Simulation summary

At the PET-OMat-S (machine-learned potential) level, TlBiS2 (thallium bismuth sulfide) in R-3m (uniaxially strained by -3.6% along [11-20]) shows a total energy per atom referenced to zero strain of 5.740 meV per atom and a uniaxial normal stress (compression negative) of -1.839 GPa. At the revPBE level, ordered Na0.5Li0.5CrF4 in Immm ((100) biaxial strain, ε∥ = +2.4%, ε⊥ = 0) (remark: doubtful: it includes the strain energy of another functional's geometry) shows a total energy per atom referenced to zero strain of -7.100 meV per atom. At the Stillinger-Weber (force field) level, an isolated sheet of WS2 (tungsten disulphide) (biaxially strained in plane by +1.5%) shows a total energy per atom referenced to zero strain of 5.977 meV per atom and an avg. in-plane σ2D (tension > 0) of 2.186 N/m. At the SevenNet-0 (machine-learned potential) level, alpha-magnesium orthosilicate (+1.6% strain along the [100] axis, no transverse cell relaxation) shows a total energy per atom referenced to zero strain of 1.433 meV per atom and a uniaxial normal stress (compression negative) of 2.658 GPa. At the CHGNet 0.3.0 (machine-learned potential) level, Sc2O3 in R-3c (+2% uniaxial strain along [0001]) shows a total energy per atom referenced to zero strain of 1.958 meV per atom and a uniaxial normal stress (compression negative) of 2.703 GPa. At the PBE+D3 level, Na3As in Fm-3m (-1.5% uniaxial strain along [110]) shows a total energy per atom referenced to zero strain of 0.359 meV per atom and a uniaxial normal stress (compression negative) of -0.344 GPa. According to SevenNet-l3i5+D3(BJ) (machine-learned potential), HfZr2Se6 in C2/m (+1.6% uniaxial strain along [100]) has a total energy per atom referenced to zero strain of 1.585 meV per atom and a uniaxial normal stress (compression negative) of 1.299 GPa. At the GFN1-xTB (tight binding) level, GaAlP2 in P-4m2 (+0.8% uniaxial strain along [100]) shows a total energy per atom referenced to zero strain of 0.444 meV per atom and a uniaxial normal stress (compression negative) of 0.800 GPa. According to PET-MAD-S 1.6 (machine-learned potential), Hf1 Pd1 Si1 in Pnma (shear strain of +2.25% between the [001] and [010] directions) has a total energy per atom referenced to zero strain of 2.420 meV per atom and a τ_shear of 2.152 GPa. At the MACE-MPA-0 (machine-learned potential) level, TlTe in I4/mcm (-2% biaxial strain in the (100) plane) shows a total energy per atom referenced to zero strain of 2.766 meV per atom and an average in-plane stress (tensile positive) of -0.592 GPa. At the MACE-MPA-0 (machine-learned potential) level, In1 Sn1 in P63/mmc ((11-20) biaxial strain, ε∥ = +1%, ε⊥ = 0) shows a total energy per atom referenced to zero strain of 1.378 meV per atom and an average in-plane stress (tensile positive) of 0.720 GPa. According to PET-OMAD-S (machine-learned potential), HfZrSi2O8 in I-4m2 (-4.5% biaxial strain in the (001) plane, other dimensions held) has a total energy per atom referenced to zero strain of 75.86 meV per atom and an average in-plane stress (tensile positive) of -28.42 GPa. According to PBE+D3(BJ), WMoSe2Te2 in P-6m2 (+2.4% biaxial strain in the (0001) plane, other dimensions held) has a total energy per atom referenced to zero strain of 14.36 meV per atom and an average in-plane stress (tensile positive) of 4.360 GPa. At the SevenNet-l3i5 (machine-learned potential) level, Co1 Fe2 Ni1 in Pmma (+1% biaxial strain parallel to (010)) shows a total energy per atom referenced to zero strain of 1.234 meV per atom and an average in-plane stress (tensile positive) of 1.653 GPa. According to SevenNet-0 (machine-learned potential), SnS (tin(II) sulfide) in Pnma (-1.6% biaxial strain parallel to (010)) has a total energy per atom referenced to zero strain of 1.378 meV per atom and an average in-plane stress (tensile positive) of -0.547 GPa. According to PBE+D3(BJ), ordered Sb2S1.5Te1.5 in C2/m (+1% biaxial strain parallel to (001)) has a total energy per atom referenced to zero strain of 1.103 meV per atom and an average in-plane stress (tensile positive) of 0.611 GPa. At the r2SCAN level, La1 Rb1 S2 in R-3m (+1.2% biaxial strain parallel to (10-10)) shows a total energy per atom referenced to zero strain of 2.063 meV per atom and an average in-plane stress (tensile positive) of 0.879 GPa. According to PBE+D3(BJ), ordered In0.75Ga0.25P in P-43m (uniaxially strained by -1.2% along [110]) has a total energy per atom referenced to zero strain of 0.914 meV per atom and a uniaxial normal stress (compression negative) of -1.157 GPa. At the LDA level, Li2 N2 O3 S3 in C2 (+2% strain along the [100] axis, no transverse cell relaxation) shows a total energy per atom referenced to zero strain of 1.102 meV per atom and a uniaxial normal stress (compression negative) of 1.355 GPa. According to GFN1-xTB (tight binding), As1 In3 P2 in P3m1 (-0.5% biaxial strain parallel to (0001)) has a total energy per atom referenced to zero strain of 0.436 meV per atom and an average in-plane stress (tensile positive) of -0.534 GPa. At the PET-OMat-S+D3(BJ) (machine-learned potential) level, S1 Se1 Sn1 in C2/m (uniaxially strained by +1% along [010]) shows a total energy per atom referenced to zero strain of 0.783 meV per atom and a uniaxial normal stress (compression negative) of 0.982 GPa. According to SevenNet-l3i5 (machine-learned potential), HfPdNi2Ge2 in P4mm (+1.2% shear strain between [100] and [001]) has a total energy per atom referenced to zero strain of -0.081 meV per atom and a τ_shear of -0.123 GPa. At the LDA level, a sheet of Sc2Ge2Se5 (+1% biaxial strain in its plane) shows a total energy per atom referenced to zero strain of 1.343 meV per atom and an avg. in-plane σ2D (tension > 0) of 1.750 N/m. At the rigid-ion Morse (force field) level, ordered Zr0.25Ti0.75O2 in P2/m (-3% biaxial strain parallel to (010)) shows a total energy per atom referenced to zero strain of 28.84 meV per atom and an average in-plane stress (tensile positive) of -14.52 GPa.